Calculated properties

We ran GGA-PBE on a Ti atom occupying a Sc lattice site (Ti_Sc) in Sc2O2S (scandium oxysulfide) [P6_3/mmc] (1 in every 12 substituted) and found that its maximum local spin moment is 0.932 μB.
When a Bi atom occupying a S lattice site (Bi_S) in In4TeSe2S [P3m1] (1 in every 4 substituted) is calculated with PBE+D3(BJ), the unit-cell edge length a is 4.122 Å, the c lattice constant is 16.93 Å, the average nearest-neighbor distance at the 3-coordinate dopant site is 2.848 Å and the volume change per atom is 2.841 %.
When the (110) surface of rock-salt SnTe [Fm-3m] (11.3 Å film) is calculated with PET-MAD-S 1.6 (machine-learned potential), the surface energy is 0.39 J/m^2.
When the (110) facet of KMnFeAs2 [Cmme] (9.7 Å thin film) is calculated with LDA, the electron work function is 3.73 eV.
We ran MACE-MPA-0+D3(BJ) (machine-learned potential) on InGa5Al2P6Sb2 [Pm] and found that its ΔHf is -0.28 eV atom⁻¹.
We ran r²SCAN on the (001) facet of rock-salt scandium nitride (4.5 Å thin film) and found that its ionisation energy is 3.43 eV.
When Li2RhPtGa4 [R-3m] (biaxially strained by +2% in the (0001) plane ({111} in cubic notation)) is calculated with RPBE, the density of electronic states g(E) within roughly 0.4 eV on either side of the Fermi level is 0.328 states/eV per atom.
When a neutral Te-on-S antisite in a sheet of Ga6Te3SeS2 (36-atom cell, from the pure elements) is calculated with MACE-MPA-0 (machine-learned potential), the defect formation energy is 0.15 eV.